Calculations on Be4B6O13 [R3m] with HSE06 yield a net magnetic moment μ of 0.00 μB per atom.